Simulation summary

r²SCAN predicts that the Zn–vacancy complex ($\mathrm{Zn_{Ga}}$–$\mathrm{Vac_{O}}$) in beta-Ga$_{2}$O$_{3}$ (charge state +1, O site with 3 Ga neighbours at 1.84–1.94 Å and Ga site with 4 O neighbours at 1.84–1.87 Å) (remark: such values missed their lab check) has an initial-state O 1s binding-energy shift from the perfect crystal (one atom 2.1 Å from the defect's centre) of -0.05 eV, an initial-state O 1s binding-energy shift from the perfect crystal (one atom 2.2 Å from the defect's centre) of -0.05 eV, an initial-state O 1s binding-energy shift from the perfect crystal (one atom 2.4 Å from the defect's centre) of 0.03 eV, an initial-state O 1s binding-energy shift from the perfect crystal (mean over 2 atoms 3.1 Å from the defect's centre) of 0.65 eV, an initial-state O 1s binding-energy shift from the perfect crystal (one atom 3.3 Å from the defect's centre) of 0.42 eV and an initial-state O 1s binding-energy shift from the perfect crystal (one atom 3.6 Å from the defect's centre) of 0.92 eV. harmonic transition-state theory on rev-vdW-DF2 gives the reaction Hf(NH3)Br* → Hf(NH3)* + Br* on Hf/N-terminated HfN(100) (remark: this method missed its lab check on barriers) a log10 of the forward rate constant in s⁻¹ (200 °C) of 6.7, a log10 of the forward rate constant in s⁻¹ (300 °C) of 7.6 and a log10 of the forward rate constant in s⁻¹ (400 °C) of 8.3. HSE06 + one-dimensional multiphonon theory predicts that the F–vacancy complex ($\mathrm{F_{O}}$–$\mathrm{Vac_{O}}$) in α-quartz SiO$_{2}$ (P3$_{2}$21) (spin state with total moment 0 μB for defect charge +1 and 1 μB for defect charge 0) (remark: one vibration describes it poorly; from an extrapolated curve; near or past the s-wave limit, so it only shows fast capture; depends on where the coupling is taken; such values missed their lab check badly, and real capture can be far faster) has a direct multiphonon capture cross-section at 300 K (electron capture at charge +1) of 5.2e-13 cm², a direct multiphonon capture cross-section at 150 K (electron capture at charge +1) of 9.6e-13 cm², a direct multiphonon capture cross-section at 450 K (electron capture at charge +1) of 3.7e-13 cm², a direct multiphonon capture coefficient at 300 K (electron capture at charge +1) of 8.6e-06 cm³/s and an activation energy of the capture cross-section near 300 K (electron capture at charge +1) of -0.02 eV. optB88-vdW//rev-vdW-DF2 gives the reaction MoH2Cp2* → MoH2(Cp)* + (Cp)* on Si-terminated tetragonal MoSi2(112) precovered with 7.3 H per nm² (in-plane cell area 1.65 nm²) (remark: the same calculation in rev-vdW-DF2 missed its lab check on clean surfaces' barriers; the surface itself rearranges; the layer rearranges into a higher form than its reference, and a lower one may exist; DFT didn't follow the whole path) an activation barrier from the adsorbed reactant of 2.28 eV and an energy of the transition state relative to the gas-phase reactant of 0.83 eV. r²SCAN+rVV10 gives the reaction O-H* + SiH2Cl2 → O-SiH2Cl* + HCl (first ligand exchange) on hydroxylated bixbyite In$_{2}$O$_{3}$(111) bearing 3.4 bridging OH groups per nm² (in-plane supercell area of 1.78 nm²) (remark: this method missed its lab check on barriers; a higher saddle may lie on the way; the saddle covers only part of the step) an activation barrier (from the adsorbed state) of 0.96 eV and a transition-state energy (relative to the separated reactants) of -0.72 eV. PBEsol on HSE06 geometries gives Sc on Ga's site next to a vacancy of N in wurtzite GaN (P63mc) (charge +2, spin 1/2, about Cs symmetry, nucleus: Ga with 3 N at 1.88 to 1.89 Å, 3.35 Å from the atom with the most spin) (remark: the isotropic part lacks core polarization) an isotropic ⁶⁹Ga hyperfine coupling a of -11.5 MHz and an axial ⁶⁹Ga hyperfine coupling b (A∥ = a + 2b) of 18.7 MHz. RPBE//r²SCAN+rVV10 gives the reaction CH3* + H* → CH4(g) (recombinative desorption) at an adatom and the nearest rest atom (Ge-CH3 and Ge-H) on otherwise clean Ge(111)-2×2 with adatoms (1.66 nm² cell) (remark: r2SCAN+rVV10 missed its lab check on barriers) an activation barrier of 2.22 eV and a reverse barrier (from the adsorbed products) of 2.41 eV. PBE0-D3(BJ)/SMD//B3LYP-D4 gives Si–Si bond rupture on H₂O attack in aqueous medium (silicon represented by the cluster Si(SiH$_{3}$)(OH)$_{2}$–SiH$_{3}$) (associative route in pure H₂O, 6 explicit waters in addition to the reactants) (remark: this method missed its lab check) a Gibbs energy of the reactant complex relative to the separated reactants (25 °C) of 1.3 kJ/mol, a Gibbs energy of the first intermediate relative to the separated reactants (adduct, 25 °C) of 68.9 kJ/mol, a Gibbs energy of the second transition state relative to the separated reactants (Si-Si breaks, 25 °C) of 75.6 kJ/mol, a Gibbs energy of the second intermediate relative to the separated reactants (with the bond broken and a new group on the center, 25 °C) of 54.8 kJ/mol, a Gibbs energy of the third transition state relative to the separated reactants (H transfer, 25 °C) of 55.7 kJ/mol and a Gibbs energy of the product complex relative to the separated reactants (25 °C) of -83.4 kJ/mol. rev-vdW-DF2 predicts that the surface step SiH$_{3}$N(CH$_{3}$)$_{2}$* → N(CH$_{3}$)$_{2}$* + SiH$_{3}$* on Si-terminated C54-TiSi$_{2}$(111) with a preadsorbed Cl coverage of 10.3 nm⁻² (in-plane cell area 1.36 nm²) (remark: this method missed its lab check on clean surfaces' barriers; the surface itself rearranges; the layer rearranges into a lower form than its reference; it may split as it lands; the layer has a lower arrangement that the search missed; the barrier may be too high, as the path starts above the reactants' lowest state; counts from the reactant's rearranged layer; the top may be too high, as its layer is in a higher form than the reactant's; may include a further rebuilding of the surface; DFT didn't follow the whole path) has an activation barrier from the adsorbed reactant of 2.72 eV. PW6B95-D3(BJ)//ωB97X-D3(BJ) gives the reaction of GeCl$_{3}$NH$_{2}$ with NH$_{3}$ to form GeCl$_{2}$(NH$_{2}$)$_{2}$ and HCl in the gas phase (remark: the same calculation in ωB97M-V missed its lab check on activation energies; the saddle lies below the separated products) an activation enthalpy at 298 K (from separated reactants, singlet path) of 35.1 kJ/mol. HSE gives an Os substitutional on Al ($\mathrm{Os_{Al}}$) in w-AlN (charge -1, spin 1, about C3v symmetry, nucleus: N with 3 Al at 1.87 Å and 1 Os at 2.17 Å, 2.17 Å from the atom with the most spin) a principal ¹⁴N hyperfine value (smallest in size) of -0.64 MHz, a principal ¹⁴N hyperfine value (middle in size) of -0.64 MHz, a principal ¹⁴N hyperfine value (largest in size) of -2.05 MHz and a core-polarization part of the isotropic ¹⁴N hyperfine coupling of -0.07 MHz. harmonic transition-state theory on r²SCAN+rVV10//rev-vdW-DF2 gives Si$_{2}$H$_{6}$* → SiH$_{3}$SiH$_{2}$* + H* on Co/Si-terminated CoSi(100) with 3.4 preadsorbed CO per nm² (in-plane cell area 1.17 nm²) (remark: the same calculation in rev-vdW-DF2 missed its lab check on clean surfaces' barriers; it may split as it lands; no saddle was found on the path; the slab's lower magnetic state isn't used) a log10 of the forward rate constant in s⁻¹ (200 °C) of 13.0, a log10 of the forward rate constant in s⁻¹ (300 °C) of 13.1 and a log10 of the forward rate constant in s⁻¹ (400 °C) of 13.1. transition-state theory with Eckart tunneling on CCSD(T)//ωB97X-D3(BJ) predicts that the gas-phase addition MoO2Br2 + HBr → MoO(OH)Br3 (remark: not checked against measurements; part of the path wasn't followed, so the barrier may be higher; may be far slower at low pressure; its basis overbinds saddles with such heavy atoms, so the barrier is probably too low) has a log10 of the rate constant in cm³ molecule⁻¹ s⁻¹ (100 °C, high-pressure limit) of -22.4, a log10 of the rate constant in cm³ molecule⁻¹ s⁻¹ (200 °C, high-pressure limit) of -20.6, a log10 of the rate constant in cm³ molecule⁻¹ s⁻¹ (300 °C, high-pressure limit) of -19.4 and a log10 of the rate constant in cm³ molecule⁻¹ s⁻¹ (400 °C, high-pressure limit) of -18.5. rev-vdW-DF2 predicts that the band of the Si-O stretch of O bonded to Hf and Si (one mode per cell) at the reacting site after the step O-H* + Hf(NMe2)4 → O-Hf(NMe2)3* + HNMe2 on β-Si$_{3}$N$_{4}$(0001) functionalized with OH at 6.0/nm² and NH at 6.0/nm² (in-plane cell area of 1.5 nm²) (remark: not checked against measurements; the product may have lower forms) has an infrared intensity (per cell, field normal to the surface) of 110 km/mol. LAK on r²SCAN geometries predicts that a Zn atom (bonded to 5 O; 3.56 Å from the defect) at interstitial H (charge -1; as a hydroxyl; nearest metals In at 2.5 Å, In at 2.6 Å, In at 2.8 Å, In at 2.9 Å and In at 3.3 Å) in amorphous oxide of In and Zn in the atomic ratio 1:2 (remark: such values missed their lab check; a learned potential made the glass; metals trap two of the electrons, and in HSE06 such forms are almost never as stable as charge +1; includes a lasting rearrangement of the glass) has a quadrupole coupling C_Q of ⁶⁷Zn of 11.9 MHz. PBEsol on HSE06 geometries predicts that a Mo substitutional on Ti ($\mathrm{Mo_{Ti}}$) in tetragonal TiSrO$_{3}$ (charge 0, spin 1, about C4h symmetry, nucleus: Ti with 6 O at 1.88 to 1.99 Å, 3.9 Å from the atom with the most spin, mean of 2 alike) (remark: not checked against measurements; some of the distortion may be the host's own) has a quadrupole coupling eQVzz/h of ⁴⁷Ti of -9.49 MHz. PBE0-D3(BJ)/SMD//B3LYP-D4 predicts that aqueous Sc-N scission with HCl as the etching species (ScCl$_{2}$(H$_{2}$O)-NHSc(OH)$_{2}$(H$_{2}$O) cluster for ScN) (1 M pre-complexed etchant, +3 explicit H2O, new metal-ligand bond forms first) (remark: this method missed its lab check; the metal has fewer neighbors than in many solids, so may react far more easily than its film; the metal may hold too few waters; ωB97M-V's barriers on metals are below measured ones; forms with a further bridge, which can be much lower, were left out) has a Gibbs energy barrier at 25 °C (largest rise from the reactants or any minimum reached first) of 60.9 kJ/mol and a log10 of the Eyring rate per bond in s⁻¹ (25 °C, 1 mol/L of preassociated etchant) of 2.1. LDA on r²SCAN+rVV10 geometries predicts that an orthorhombic (Pca2_1) ZrO$_{2}$(001) ferroelectric capacitor with W(110) electrodes at zero bias (8 cation planes thick, bcc W strained to fit the film, abrupt single-domain model, polarization counted from cubic fluorite, with 1/2 O added for each outermost cation at its top interface, at the top electrode) (remark: the same calculation in r2SCAN+rVV10 missed its lab check; includes any change in the interface's bonding) has a change in the electron barrier on polarization switching (pointing away from the electrode minus toward it) of 0.22 eV. HSE06 on r²SCAN geometries gives an O atom (bonded to 3 In; 3.16 Å from the defect) at an O vacancy (charge +2; the missing O was bonded to 4 In; nearest metals In at 2.2 Å, In at 2.4 Å, In at 2.5 Å, In at 2.7 Å and In at 3.6 Å) in In-Ga-Zn oxide (amorphous, 4:1:1 metal atomic ratio) (remark: such values missed their lab check; a learned potential made the glass) a quadrupole coupling C_Q of ¹⁷O of 6.07 MHz. PBE0-D3(BJ)//ωB97X-D3(BJ) predicts that the gas-phase dissociative ionization e⁻ + BCl2(NiPr2) → BCl2⁺ + NiPr2 + 2 e⁻ (remark: not checked against measurements) has a thermochemical threshold energy at 0 K of 12.48 eV. r²SCAN+rVV10 gives a wurtzite-phase Al$_{0.67}$Sc$_{0.33}$N (0001) layer between two grounded Ti-terminated TiN (111) contacts (8 cation planes thick, ordered alloy with zigzag chains of the rarer cation, rock-salt TiN strained to fit the film, single domain, with Al in place of the metal of the electrode's first plane at its top interface, polarized toward the top interface, planes counted from the interface that the polarization points away from) (remark: not checked against measurements; the electrode is strained by up to 5.6%) a mean cation Bader charge in cation plane 1 of 2.14 e, a mean cation Bader charge in cation plane 2 of 2.23 e, a mean cation Bader charge in cation plane 3 of 2.23 e, a mean cation Bader charge in cation plane 4 of 2.23 e, a mean cation Bader charge in cation plane 5 of 2.22 e and a mean cation Bader charge in cation plane 6 of 2.22 e. HISS predicts that V on Si's site with added H near the interface of nitrided SiO2 on the polar faces of 4H-SiC (3.1 Å into the 4H-SiC from interface 1, the Si face, (0001), of 4H-SiC against nitrided SiO2) (remark: one site in one model; shallow levels aren't counted) has a stable charge with the Fermi level at the VBM of 4H-SiC of 2 e and a stable charge with the Fermi level at the CBM of 4H-SiC of -2 e. r²SCAN on HSE06 geometries gives the La–Nb complex ($\mathrm{La_{Hf}}$–$\mathrm{Nb_{Hf}}$) in monoclinic HfO$_{2}$ (charge +2, spin 1, about C1 symmetry, nucleus: O with 1 O at 2.09 Å and 4 Hf at 2.20 to 2.51 Å, 8.06 Å from the atom with the most spin) a quadrupole coupling eQVzz/h of ¹⁷O of -6.80 MHz and a net spin on the atom (in its Voronoi cell) of 0.454 electrons. r²SCAN gives an O atom (neighbours Ga at 1.95 Å (which has 4 O), Zn at 2.04 Å (4 O), In at 2.20 Å (5 O), In at 2.29 Å (7 O); 2.91 Å from the defect) at an O vacancy holding one H (charge -1; as H on metal; the missing O was bonded to 1 In, 1 Ga and 2 Zn; nearest metals Ga at 1.8 Å, Zn at 1.8 Å, In at 2.4 Å, Zn at 2.4 Å and Ga at 2.6 Å) in amorphous In-Ga-Zn oxide (In:Ga:Zn = 3:2:1) (remark: such values missed their lab check; a learned potential made the glass; it may ionize in a larger cell; metals trap two of the electrons, and in HSE06 such forms are almost never as stable as charge +1; the sign means little, as η is near 1) a quadrupole coupling C_Q of ¹⁷O of 3.02 MHz and a field-gradient asymmetry η of 0.90.